DFT results

Formula	Symmetry	Method	Remark	Result
NaK2RbI4	P2/m, No. 10	DFT (r2SCAN)	-	hole mass (harmonic mean over directions) 1.075 m_e
BiBeNa	P6_3/mmc, No. 194	MS2	-	hole mass (harmonic mean over directions) 0.198 m_e
Pb2TeBr2	R-3m, No. 166	vdW-DF3-opt2	-	hole mass (harmonic mean over directions) 0.681 m_e; shear modulus (Hill average) 10.99 GPa; Young's modulus (Hill average) 28.20 GPa; elastic constant C11 44.72 GPa; elastic constant C12 13.86 GPa
LiInTe2	P3m1	TASK	-	hole mass (harmonic mean over directions) 0.441 m_e
AuAgLi6O2	P-6m2, No. 187	LAK	-	hole mass (harmonic mean over directions) 0.189 m_e
Cd2PdRb2Cl8	C2/m, No. 12	DFT (PBEsol)	-	hole mass (harmonic mean over directions) 2.547 m_e; highest zone-centre vibration of the computed cell 345.8 cm⁻¹
Pb2Cd2SeTe3	P3m1, No. 156	BEEF-vdW	-	hole mass (harmonic mean over directions) 1.008 m_e
Al4TeS5	P1, No. 1	r2SCAN+D3(BJ)	doubtful	hole mass (harmonic mean over directions) 1.270 m_e